DFT results

DFT (r2SCAN) gives cubic SrYPd6B in #216 a mean atomic volume of 17 A^3/atom.
DFT-PBEsol predicts that orthorhombic Ru2Ga5Ge in #58 has a mean atomic volume of 17 A^3/atom.